We ran r²SCAN+D4 on SbTe$_5$SI$_3$ (P2$_1$/m) and found that its density is 5.25 g/cm³ and its states at Fermi level is 0.254 per eV per atom.
We ran HSE06 on C1b AgMgAs and found that its calculated least direct gap is 0.14 eV, its density is 5.50 g/cm³ and its energy above competing phases is 12 meV/atom.
When RbKHgS2 (P4/nmm) is calculated with r²SCAN, the density is 3.58 g/cm³, the energy above competing phases is 5 meV/atom and the cohesive energy is 2.60 eV/atom.
When Nb$_2$LaCsO$_7$ (P4/mmm) is calculated with PBE, the formation energy is -2.8 eV per atom.